Ti_Hf near the a-HfO2/a-SiO2 interface, 0.4 Å into the amorphous HfO2 from interface 2, at a site bonded to 7 O, Fermi level at the VBM of amorphous HfO2, against hcp Ti and hcp Hf / r²SCAN (remark: one site in one model; not checked against measurements) / defect formation energy in charge state 0: 1.68 eV / defect formation energy in charge state -2: 8.30 eV
sinoite (Si2N2O), carbon-on-nitrogen substitution (C_N), charge 0, spin 1/2, about C1 symmetry, nucleus: O with 2 Si at 1.62 Å, 2.76 Å from the atom with the most spin / DD-PBE0 on HSE06 geometries / ¹⁷O Fermi contact term: -19.2 MHz / anisotropic part b of the ¹⁷O hyperfine interaction (A∥ = a_iso + 2b): -3.06 MHz / CQ(¹⁷O): -5.21 MHz / N↑ − N↓ in the atom's Voronoi cell: 0.021 electrons
β-Si3N4(0001) with 6.0 OH and 6.0 NH per nm², reaction O-H* + Mo(C6H6)2 → O-Mo(C6H6)(C6H6·H)*, 1.50 nm² cell, gas at 10 Pa / transition-state theory on HSE06-D3(BJ)//r2SCAN+rVV10 (remark: r2SCAN+rVV10 missed its lab check on sticking probabilities; a lower path may exist; the slab has a lower form) / Arrhenius activation energy of the surface reaction starting from the adsorbed state at 250 °C: 1.64 eV / log10(k/s⁻¹) from the adsorbed state at 250 °C: -3.2 / base-10 logarithm of the reverse rate coefficient in s⁻¹ at 250 °C: 3.8
the gas-phase dissociative electron attachment e⁻ + Cu(NMe2)2 → Cu(NMe2)⁻ + NMe2 / ωB97M-V//ωB97X-D3(BJ) (remark: not checked against measurements) / 0 K thermochemical limit for the reaction: 1.65 eV
single Co atom on freestanding 1T-TiS2 monolayer with one S vacancy in the top S layer / rev-vdW-DF2 on r2SCAN+rVV10 geometries (remark: not checked against measurements) / crossing barrier from the upper face to the lower face, with the landed adatom as initial state: 1.72 eV / through-sheet diffusion barrier from below, starting at the landing site: 1.98 eV / activation energy for penetration of the sheet from its lowest-energy site: 2.28 eV
hydroxylated bixbyite In2O3(111) with a bridging OH coverage of 3.4 per nm², in which 2.3 OH per nm² have been replaced by Br, 1.78 nm² surface cell / r2SCAN+rVV10 / ⟨q_Bader⟩, added Br, CN_In = 2: -0.62 e / mean Br-In bond length for added bromine bonded to 2 In: 2.827 angstrom
gas-phase reaction HfCp2Cl2 + Si(O)(OSiH3)2 → Hf(OSiCl(OSiH3)2)Cp2Cl, second reactant: a molecular model of a silanone, which is an Si=O; surface modeled: silica / PW6B95-D3(BJ)//ωB97X-D3(BJ) (remark: not checked against measurements) / heat of reaction ΔH at 298 K: -288.0 kJ mol⁻¹
TaOsTe4 [Pmn21], r2SCAN structure, axes a < b < c / r2SCAN + SOC (remark: without dispersion, so weakly bound layers or chains may lie too far apart) / average Fermi velocity: 2.86 ×10⁵ m/s
amorphous In-Ga-Zn oxide (In:Ga:Zn = 4:1:1), In atom (neighbours O at 2.01, 2.12, 2.16, 2.16 and 2.21 Å; nearest metal In at 3.08 Å; 3.91 Å from the defect) at an O vacancy (charge +1; the missing O was bonded to 3 In and 1 Zn; nearest metals In at 2.2 Å, In at 2.3 Å, Zn at 2.6 Å, In at 2.6 Å and Ga at 3.3 Å) / LAK on r2SCAN geometries (remark: a learned potential made the glass; it may ionize in a larger cell; this form is never the stable one in HSE06) / s-orbital spin population in the atom's PAW sphere: 0.006 electrons / p component of the local spin magnetization in the PAW sphere: 0.000 electrons / d-projected spin population within the atomic PAW sphere: 0.001 electrons
corundum (Al2O3), rhodium-on-aluminum substitution (Rh_Al), spin magnetic moments of 1 and 2 μB in charge states -1 and -2, respectively / DD-r2SCAN (remark: such values missed their lab check) / lattice relaxation energy in charge state -1, starting from the relaxed structure of charge state -2: 1.69 eV / Huang–Rhys S of the final charge state -1 after a vertical transition at the geometry of charge state -2: 27 / ħΩ (charge -1, -1/-2 configuration coordinate): 55 meV / lattice relaxation energy in charge state -2, starting from the relaxed structure of charge state -1: 1.76 eV / Huang–Rhys S of the final charge state -2 after a vertical transition at the geometry of charge state -1: 30 / ħΩ (charge -2, -1/-2 configuration coordinate): 51 meV
gas-phase reaction BiH3 → BiH + H2 / r2SCAN-D4//PBE0-D3(BJ) (remark: not checked against measurements; spin-orbit coupling is treated only roughly) / heat of reaction at 298 K (ΔH, negative if exothermic): 13.6 kJ mol⁻¹
F/β-Mo2N(001) (single adatom, clean surface) / rev-vdW-DF2 / shortest adatom–Mo bond length at the global-minimum site: 1.92 angstrom / perpendicular height over the clean surface's highest atom, in the most favorable site: 1.73 angstrom / q_Bader at the most stable adsorption site: -0.67 e / Hirshfeld spin moment (absolute value) of the adsorbed atom at its global-minimum adsorption site: 0.00 μB